Task: estimate the HSE06 hybrid DFT result for a complex of substitutional iron on the gallium site and substitutional phosphorus on the nitrogen site in wurtzite gallium nitride (P6₃mc, #186) (charge -1, spin 2, about Cs symmetry, nucleus: Ga with 4 N at 1.91 to 1.96 Å, 3.14 Å from the atom with the most spin, mean of 2 alike) (remark: the isotropic part lacks core polarization).
Answer: ⁶⁹Ga A-tensor eigenvalue of least magnitude 12.5 MHz, intermediate-magnitude principal value of the ⁶⁹Ga hyperfine tensor 13.2 MHz and gallium-69 hyperfine parameter along the principal axis of strongest coupling 15.3 MHz

Task: estimate the HSE06 hybrid DFT result for substitutional titanium on the gallium site in beta-gallium oxide (charge 0, spin 1/2, on the Ga site with 6 O at a mean 2.00 Å, about Cs symmetry, nucleus: Ga with 4 O at 1.83 to 1.86 Å, 3.45 Å from the atom with the most spin, mean of 2 alike) (remark: rough, as it's sensitive to the k-mesh; the isotropic part lacks core polarization).
Answer: ⁶⁹Ga A-tensor eigenvalue of least magnitude 7.98 MHz, intermediate-magnitude principal value of the ⁶⁹Ga hyperfine tensor 8.17 MHz and gallium-69 hyperfine parameter along the principal axis of strongest coupling 9.83 MHz